Q: What does r²SCAN+rVV10//rev-vdW-DF2 give for the reaction AlH(acac)* → AlH* + acac* on Al/Cu-terminated η2-CuAl(001) (axes b < c < a) (acac: acetylacetonate) (remark: this method puts whole depositions too far uphill)?
A: The ΔE_rxn (species adsorbed separately) is 1.00 eV.

Q: What does r²SCAN+rVV10//rev-vdW-DF2 give for CH2NC(CH3)NCH* → CHNC(CH3)NCH* + H* on Al/Ru-terminated RuAl(110) (remark: not checked against measurements; the slab's lower magnetic state isn't used)?
A: The ΔE_rxn (species adsorbed separately) is -0.45 eV.

Q: What does r²SCAN+rVV10//rev-vdW-DF2 give for the reaction Si2Cl6* → 2 SiCl3* on Ni/Si-terminated NiSi(010) (axes b < a < c) (remark: not checked against measurements)?
A: The ΔE_rxn (species adsorbed separately) is -1.90 eV.

Q: What does optB88-vdW//rev-vdW-DF2 give for the reaction Al(CH3CH(CH2)CH3)(iPr-amd)* → Al(iPr-amd)* + CH3CH(CH2)CH3* on Al/Cu-terminated θ-CuAl2(101) (iPr-amd: N,N'-diisopropylacetamidinate) (remark: this method puts whole depositions too far uphill)?
A: The ΔE_rxn (species adsorbed separately) is 0.42 eV.

Q: What does RPBE//rev-vdW-DF2 give for the dissociation of adsorbed NH2N into adsorbed NHN and H on Rh(100) (remark: not checked against measurements)?
A: The ΔE_rxn (species adsorbed separately) is -0.50 eV.

Task: estimate the r²SCAN+rVV10//rev-vdW-DF2 result for dissociation of adsorbed CH3CHCHC(CH3)O into CH3CCHC(CH3)O* and H* on Al-terminated NiAl(100) (remark: not checked against measurements).
Answer: ΔE_rxn (species adsorbed separately) 0.05 eV

Q: What does RPBE//rev-vdW-DF2 give for the dissociation step *CHCHCO → *C2H2 + *CO on the (100) facet of Ir (remark: not checked against measurements)?
A: The ΔE_rxn (species adsorbed separately) is -1.63 eV.

Q: What does RPBE//rev-vdW-DF2 give for the reaction Ni(dmap)* + H* → Ni* + Hdmap* on Al-terminated Ni2Al3(10-11) (Hdmap: 1-dimethylamino-2-propanol, dmap: 1-dimethylamino-2-propoxide) (remark: this method puts whole depositions too far uphill)?
A: The ΔE_rxn (species adsorbed separately) is 1.87 eV.

Task: estimate the optB88-vdW//rev-vdW-DF2 result for the reaction O3* → O2* + O* on Ru(10-15) precovered with 2.2 tmm per nm² (1.35 nm² cell, tmm: trimethylenemethane) (remark: not checked against measurements; an adsorbed state may be short-lived; it may split as it lands; the layer rearranges into a lower form than its reference; the layer has a lower arrangement that the search missed; the search may have missed a lower arrangement of the layer).
Answer: ΔE_rxn (species adsorbed separately) -3.34 eV

Q: What does r²SCAN+rVV10 give for the reaction Hf-N + HCl → Hf-Cl + H-N of one molecule with one Hf-N bond in Hf2Si2O5N2 glass (minimum encountered when sampling such bonds) (remark: this method missed its lab check on reaction energies; a learned potential made the glass; the search is unsure in glasses with a metal; the attacked bond doesn't fully break)?
A: The energy change on reaction, starting from the free gas and the gas-free glass (negative when favoured) is -1.49 eV.

Task: estimate the optB88-vdW//rev-vdW-DF2 result for TiCl3* → TiCl2* + Cl* on Si/Ti-terminated Ti5Si3(0001) (remark: this method puts whole depositions too far uphill; the program warned about an electronic state).
Answer: ΔE_rxn (species adsorbed separately) -0.53 eV

Q: What does RPBE//rev-vdW-DF2 give for N₂H₄* dissociation to NH₂NH* + H* on C₆H₆/Mo(321) with 1.2 C₆H₆ species/nm² (in-plane cell area 1.67 nm²) (remark: not checked against measurements)?
A: The ΔE_rxn (species adsorbed separately) is -1.14 eV.

Q: What does rev-vdW-DF2//r²SCAN+rVV10 give for the reaction O-H* + O-ZnCl* → (O)2Zn* + HCl (later ligand exchange; following O-H* + ZnCl2 → O-ZnCl* + HCl; the grafted Zn is bonded to one O and one OH of the surface) on amorphous SiO2 with 4.1 OH per nm² (1.45 nm² cell) (remark: not checked against measurements; one patch of a glass that a learned potential made)?
A: The ΔEr at the best site identified, products at infinite separation is 1.74 eV.

Q: What does rev-vdW-DF2//r²SCAN+rVV10 give for the etch step (*Si)2(*SiH)SiF + HF(g) + H2O(g) → (*Si)(*SiH)SiF2 + *SiH + H2O(g) (HF breaking the Si-Si back bond, with H2O as the proton's relay; doped with As; As in place of a subsurface Si, two bonds from the site) on Si(100)-(2×1), with one H on each dimer atom (1.18 nm² cell) (remark: not checked against measurements; a state is metallic, and so sensitive to the k-mesh; for very heavy doping, and the dopant's effect is uncertain by about 0.1 eV)?
A: The ΔE_rxn with reactants and products at infinite separation is -0.63 eV, the ΔE_rxn from isolated reactants to adsorbed products (before desorption) is -1.01 eV and the desorption energy of the gas-phase product is 0.38 eV.

Task: estimate the HSE06-D3(BJ)//r²SCAN+rVV10 result for the reaction O-H* + TiCl4 → O-TiCl3* + HCl (first ligand exchange) on hydroxylated monoclinic HfO2(-111) surface bearing 2.3 terminal OH, 2.3 bridging OH and 2.3 H2O per nm² (calculated in a cell of 1.31 square nanometers) (remark: not checked against measurements; other bonds change too).
Answer: reaction energy with reactants and products at infinite separation -1.56 eV, E(adsorbed products before desorption) − E(separated reactants) -2.06 eV and gaseous product desorption energy 0.50 eV

Q: What does r²SCAN+rVV10 give for the reaction Si-O + H2 → Si-H + H-O of one molecule with one Si-O bond in MgSiO3 glass (attack at Si with 4 O nearest neighbors, breaking a typical 1.68 Å bond to O, which has 2 Si and 1 Mg neighbors and bond angles of 90° and 154° with that bond) (remark: this method missed its lab check on reaction energies; a learned potential made the glass; other bonds change too; the search is unsure in glasses with a metal)?
A: The energy change on reaction, starting from the free gas and the gas-free glass (negative when favoured) is 1.60 eV.